1. Pb4S2SeTe (P2/m): PET-MAD-S 1.6 (machine-learned potential) lowest optical phonon at the zone centre (negative if imaginary) -34.87 cm⁻¹
2. GeSe, sheet, +3% biaxial strain in its plane: DFT-PBE lowest optical phonon at the zone centre (negative if imaginary) 72.59 cm⁻¹
3. InCu2LaO4 (C2/m), (001) in-plane biaxial strain of +2%: DFT-PBE lowest optical phonon at the zone centre (negative if imaginary) 70.20 cm⁻¹
4. AgRbI2 (P-3m1), under an applied pressure of 2 GPa: WC lowest optical phonon at the zone centre (negative if imaginary) 65.14 cm⁻¹
5. tantalum monophosphide (TaP) (I41md), uniaxial strain ∥ [100]: -2.4%: DFT (r2SCAN) lowest optical phonon at the zone centre (negative if imaginary) 140.9 cm⁻¹
6. tungsten(IV) oxide (WO2), ultrathin sheet: SevenNet-l3i5 (machine-learned potential) lowest optical phonon at the zone centre (negative if imaginary) 255.8 cm⁻¹
7. Cs4HfGeCl12 (R-3m): PET-OMat-S (machine-learned potential) lowest optical phonon at the zone centre (negative if imaginary) 21.89 cm⁻¹
8. NbTaLi2O6 (Pmm2): MACE-MPA-0 (machine-learned potential) lowest optical phonon at the zone centre (negative if imaginary) 73.58 cm⁻¹
9. bismuth tellurium chloride (BiTeCl) (P63mc): DFT (LDA) lowest optical phonon at the zone centre (negative if imaginary) 22.40 cm⁻¹
10. Ru2ZrSrSi2 (P4mm): MACE-MPA-0 (machine-learned potential) lowest optical phonon at the zone centre (negative if imaginary) 104.8 cm⁻¹
11. colquiriite-type GaCaLiF6: DFT-PBE lowest optical phonon at the zone centre (negative if imaginary) 86.84 cm⁻¹, mean electronic relative permittivity 2.148, long-wavelength refractive index (mean over directions) 1.466, birefringence (extraordinary less ordinary index) -0.004
12. Bi4SbO4I (C2/m): SevenNet-0 (machine-learned potential) lowest optical phonon at the zone centre (negative if imaginary) -37.80 cm⁻¹
13. IrCaSrO4 (I4mm): MACE-MPA-0 (machine-learned potential) lowest optical phonon at the zone centre (negative if imaginary) -25.83 cm⁻¹
14. ScGaO3 (R3c), on the lattice of ScAlO3: DFT-PBEsol lowest optical phonon at the zone centre (negative if imaginary) 203.0 cm⁻¹, mean electronic relative permittivity 4.561, long-wavelength refractive index (mean over directions) 2.136, birefringence (extraordinary less ordinary index) -0.081
15. Tl3I2Br (P-6m2): MACE-MPA-0 (machine-learned potential) lowest optical phonon at the zone centre (negative if imaginary) 17.66 cm⁻¹
16. WMo7N8 (P3m1): MACE-MPA-0 (machine-learned potential) lowest optical phonon at the zone centre (negative if imaginary) 52.26 cm⁻¹
17. AgHF2 (R-3m): DFT-PBEsol lowest optical phonon at the zone centre (negative if imaginary) 107.1 cm⁻¹, mean electronic relative permittivity 2.468
18. moly disulfide (MoS2), ultrathin sheet: DFT-PBEsol lowest optical phonon at the zone centre (negative if imaginary) 285.7 cm⁻¹
19. LuSc4N5 (I4/m): DFT-PBEsol lowest optical phonon at the zone centre (negative if imaginary) 191.9 cm⁻¹
20. VIr3O6 (R3): CHGNet 0.3.0 (machine-learned potential) lowest optical phonon at the zone centre (negative if imaginary) 108.6 cm⁻¹
21. cubic antiperovskite Ca3NSb: DFT-PBE lowest optical phonon at the zone centre (negative if imaginary) 105.1 cm⁻¹
22. Si2GeSn (P3m1), (0001) in-plane biaxial strain of -1.5%: PET-OMAD-S (machine-learned potential) lowest optical phonon at the zone centre (negative if imaginary) 54.08 cm⁻¹
23. D022 titanium trialuminide: PET-OMat-S (machine-learned potential) lowest optical phonon at the zone centre (negative if imaginary) 202.8 cm⁻¹
24. Ni3PdSi4 (Pm): GFN1-xTB (tight binding) (remark: doubtful: it relaxed to a cell whose proportions differ from the given one's by over 8%) lowest optical phonon at the zone centre (negative if imaginary) 70.26 cm⁻¹